DFT results

| Formula | Space group | Method | Volume [A^3/atom] |
|---|---|---|---|
| Ti2ZnGe | I4/mmm, tetragonal | DFT-LDA | 14.4 |